Calculated properties

| formula | space group | system | theory | diagonal element of the isotropic on-site force-constant matrix of Pt [eV/Å²] |
|---|---|---|---|---|
| 4H-SiC | P63mc | Pt on Si's site, 4H polytype, hexagonal (h) Si site, charge +2 | DFT-r2SCAN | 19.5 |